Computed values

We ran MACE-MPA-0 (machine-learned potential) on GeNb3O6 in P6322, hexagonal and found that its bulk modulus K is 173 GPa.
When elemental bismuth in Pnma, orthorhombic (at 4 GPa) is calculated with PBEsol, the maximum first-shell bond length around bismuth is 3.211 Å and the volumetric strain is -8.489 %.
When Mg3Pt3Zn2 in Immm (+1.5% biaxial strain in the (001) plane, other dimensions held) is calculated with TASK, the DOS near E_F (about ±0.2 eV) is 0.228 states/eV per atom.
We ran SevenNet-l3i5 (machine-learned potential) on CaCdCu4O6 in P21/m, monoclinic and found that its frequency of the lowest Γ-point optical mode (negative values denote imaginary frequencies) is 61.90 cm^-1.
When molybdenum(IV) telluride in P21/m, monoclinic (at 2 GPa) is calculated with r2SCAN+D3(BJ), the DOS near E_F (about ±0.4 eV) is 0.337 states/eV per atom.
We ran WC on CoPt5 in Cmmm, orthorhombic and found that its DOS near E_F (about ±0.2 eV) is 1.293 states/eV per atom, its spin polarisation of the electronic states near the Fermi level is -31.99 % and its maximum local spin moment is 2.124 μ_B.
When Ca5MgSTe5 in Cm, monoclinic (+1.5% biaxial strain in the (100) plane, other dimensions held) is calculated with evGW0@r2SCAN, the calculated E_g^dir is 3.513 eV.
We ran PBEsol on AgCuPdSe4 in Imma, orthorhombic (remark: doubtful: two programs disagree under PBEsol) and found that its ΔH_f is -0.12 eV per atom.
When AgFe2Mg3 in P4/mmm, tetragonal is calculated with HSE06, the DOS near E_F (about ±0.2 eV) is 0.356 states/eV per atom, the spin polarisation of the electronic states near the Fermi level is -30.30 % and the maximum local spin moment is 3.287 μ_B.
We ran PBEsol on TaPd in R-3m and found that its mean atomic volume is 16.0 Å^3/atom.
We ran HSE12s on Ir3Ru3V2 in R-3m, rhombohedral (+1.8% shear strain between [0001] and [11-20]) and found that its calculated band gap E_g is 0.00 eV.
When gamma-InSe in R3m (+2% uniaxial strain along [1-100]) is calculated with PET-OMAD-S+D3(BJ) (machine-learned potential), the mean atomic volume is 27.5 Å^3/atom.
When AlAuSe4Ti in I-4, tetragonal (on the lattice of AgAlTiSe4) is calculated with r2SCAN, the median optical transition energy is 3.142 eV.
We ran PBEsol on Ni3W in P63/mmc, hexagonal (+1.2% biaxial strain in the (11-20) plane) and found that its mean atomic volume is 11.7 Å^3/atom.
We ran SevenNet-0 (machine-learned potential) on NiReSn in P-43m, cubic and found that its mean atomic volume is 17.0 Å^3/atom.
When CoFe8Ni in P3m1, trigonal is calculated with PBEsol, the mean atomic volume is 9.9 Å^3/atom.